Simulation summary

4H-SiC, Pd-on-Si substitution (PdSi), 4H structure, defect on Si_h with net charge -1 and 3 unpaired electrons, carrier scattering not included, 1e20 defects per cm³, mean over crystal directions
functional: PBEsol (partly with r2SCAN force constants) + T-matrix and Boltzmann transport
remark: the same calculation in r2SCAN missed its lab check on dopants that give free carriers; the defect's scattering is probably a little low; leaves out scattering by the defect's spin or reorientation; from a small supercell, whose images affect the defect strongly
κ_lat at 300 K with boundary scattering (L = 20 nm): 24.4 W/(m K)
κ_lat at 300 K with boundary scattering (L = 100 nm): 50.9 W/(m K)
κ_lat at 300 K with boundary scattering (L = 1000 nm): 81.9 W/(m K)